Calculated properties

TiSn3SSe7 (Pm)
functional: r²SCAN+rVV10
reflectance (589 nm): 30.73 %
n at 589 nm: 3.220
optical extinction coefficient at a wavelength of 589 nm: 0.886
n at 193 nm: 2.003
optical extinction coefficient at a wavelength of 193 nm: 2.329